Calculated properties

1. COOH on PF₃-precovered Ir(111) (2.9 PF₃/nm²), in-plane cell area 1.03 nm²: rev-vdW-DF2 net Bader charge on the adsorbate -0.24 e, work function change on adsorption -0.04 eV, highest harmonic wavenumber of the adsorbate 3565 cm-1
2. MoCpN(CO) adsorbed on Mo(110) precovered with 10.7 O per nm², in-plane cell area 1.12 nm²: rev-vdW-DF2 (remark: the layer rearranges into a higher form than its reference, and a lower one may exist; the layer has a lower arrangement that the search missed) net Bader charge on the adsorbate -0.93 e, work function change on adsorption -1.37 eV, highest harmonic wavenumber of the adsorbate 3154 cm-1
3. Al(CH3)3F adsorbed on Pt(111): rev-vdW-DF2 (remark: a bond is so stretched that an adsorbate may be little more than its pieces) net Bader charge on the adsorbate 1.22 e, work function change on adsorption (one adsorbate per 1.29 nm²) -0.54 eV, highest harmonic wavenumber of the adsorbate 3028 cm-1
4. TaI5 adsorbed on Si-terminated TaSi2(10-12) precovered with 6.5 CH3 per nm², 1.53 nm² cell: rev-vdW-DF2 (remark: the surface itself rearranges; an adsorbed state may be short-lived) net Bader charge on the adsorbate -0.35 e, work function change on adsorption 0.75 eV, highest harmonic wavenumber of the adsorbate 213 cm-1
5. AlN(0001) with OH on three of every four top Al atoms and H₂O on the fourth, with adsorbed CO, molecular adsorption, coverage 1.00 nm⁻²: r2SCAN+rVV10 (remark: the slab has an unscreened polarization field; the surface is metastable, as it has a lower form) net Bader charge on the adsorbate 0.00 e, vacuum level shift on adsorption -0.02 eV
6. SiH₂Cl* on Mo₃Si(110) (Si-terminated) with 7.4 Br per nm² pre-adsorbed, in-plane cell area 1.35 nm²: rev-vdW-DF2 net Bader charge on the adsorbate 0.01 e, work function change on adsorption -0.09 eV, highest harmonic wavenumber of the adsorbate 2262 cm-1
7. CH₃C(CH)O(ads) on CoSi₂(110) with Co/Si termination: rev-vdW-DF2 net Bader charge on the adsorbate -1.49 e, work function change on adsorption (one adsorbate per 1.21 nm²) -0.45 eV, highest harmonic wavenumber of the adsorbate 3051 cm-1
8. H2 adsorbed on fluorinated rutile SnO2(110), with 4.7 terminal F and 4.7 bridging F per nm², coverage 0.78 per nm², intact: r2SCAN+rVV10 net Bader charge on the adsorbate 0.01 e, vacuum level shift on adsorption -0.03 eV
9. Ru(CH2CHCHCH2)(PhEt) adsorbed on Ru(0001) precovered with 7.5 CO per nm², 1.59 nm² cell, PhEt: ethylbenzene: rev-vdW-DF2 (remark: an adsorbate's ring lies on the surface, and has nearly left its metal; an adsorbed state may be short-lived) net Bader charge on the adsorbate 0.25 e, work function change on adsorption -1.01 eV, highest harmonic wavenumber of the adsorbate 3157 cm-1
10. Ni(CH3N(CH3)CH2CHN(CH3)CH3) adsorbed on Ni/Si-terminated NiSi(010) (axes b < a < c): rev-vdW-DF2 net Bader charge on the adsorbate -0.76 e, work function change on adsorption (one adsorbate per 1.16 nm²) -1.72 eV
11. nickel complex Ni(cyclo[CCHCHCHCH])(NO) on Al-terminated NiAl(100): rev-vdW-DF2 (remark: an adsorbate's ring lies on the surface, and has nearly left its metal; some starts fell apart, so it may be short-lived) net Bader charge on the adsorbate -3.35 e, work function change on adsorption (one adsorbate per 1.0 nm²) 0.13 eV, highest harmonic wavenumber of the adsorbate 3113 cm-1
12. adsorbed SiH₂Cl on the mixed Ru/Si-terminated (110) surface of CsCl-type RuSi with a precoverage of 12.3 O atoms per nm², in-plane cell area 0.97 nm²: rev-vdW-DF2 (remark: the surface itself rearranges; the layer rearranges into a lower form than its reference; the search may have missed a lower arrangement of the layer; may include a further rebuilding of the surface) net Bader charge on the adsorbate 0.12 e, work function change on adsorption 0.10 eV, highest harmonic wavenumber of the adsorbate 2145 cm-1
13. TiBr4 adsorbed on Si-terminated C54-TiSi2(111) precovered with 5.9 I per nm², 1.36 nm² cell: rev-vdW-DF2 (remark: the layer has a lower arrangement that the search missed) net Bader charge on the adsorbate -0.07 e, work function change on adsorption 0.04 eV, highest harmonic wavenumber of the adsorbate 381 cm-1
14. CH₃CHCHC adsorbed on tetragonal MoSi₂(110) with mixed Mo/Si termination: rev-vdW-DF2 net Bader charge on the adsorbate -1.68 e, work function change on adsorption (one adsorbate per 1.25 nm²) -0.24 eV, highest harmonic wavenumber of the adsorbate 3016 cm-1